Calculated properties

With rev-vdW-DF2//r2SCAN+rVV10, we obtain for bis(cyclopentadienyl)dihydridomolybdenum adsorbed on amorphous SiO2 with 4.1 OH per nm² (1.45 nm² cell) (remark: not checked against measurements; one patch of a glass that a learned potential made; the slab has a lower form) a molecular ΔE_ads (negative for binding) of -1.16 eV.